First-principles data

1. C16H12N6S4Zn [P-1]: r²SCAN+rVV10 electrons per atom (filled shells, H 1s) 0.6, band centre from the valence band top (filled shells, H 1s) -6.78 eV, electrons per atom (filled shells, S 3p) 4.0, band centre from the valence band top (filled shells, S 3p) -2.96 eV